Simulation summary

| crystal | space group | system | functional | remark | energy of substitution [eV] |
|---|---|---|---|---|---|
| ordered Cd0.375Zn0.625Te | Pmm2 | I_Te (site 5 of 6), substitution level 1/16 | PET-OMat-S (machine-learned potential) | - | 0.33 |
| Ni3Si | Pm-3m | Ir substituting for Si, 1 in 8 | HSE06 | - | 3.37 |
| wolframite InTaO4 | P2/c | Sc substituting for In, 1 in 4 | HSE06 | - | -5.32 |
| NbMo5PtAg | Pmm2 | In_Ag, substitution level 1/4 | PBEsol | - | -0.80 |
| Ca3NiGa3 | P-1 | Fe_Ni, substitution level 1/4 | HSE06 | doubtful | 0.89 |
| SrLaAsSe | R3m | Bi_Se, substitution level 1/7 | optB88-vdW | doubtful: it includes the strain energy of another functional's geometry | 3.25 |
| ScZn2Ga2 | I4/mmm | Si_Ga, substitution level 1/10 | GAM | doubtful: it includes the strain energy of another functional's geometry | 0.11 |
| ordered HfS0.5Se1.5 | P2/m | P_S, substitution level 1/4 | rVV10 | - | 2.37 |
| CV2 | P-3m1 | O_C, substitution level 1/9 | r2SCAN | - | -2.50 |
| Fe2NiAl3 | P4/mmm | Sn substituting for Al (next to 6 Al, 4 Fe and 4 Ni), 1 in 12 | PBEsol | - | 1.40 |
| W3Si5C8 | Pm | Ge_C (site 7 of 8), substitution level 1/16 | PBEsol | - | 1.55 |
| Ti3Nb13 | Amm2 | Sn_Nb (site 3 of 7), substitution level 1/26 | r2SCAN | - | -0.79 |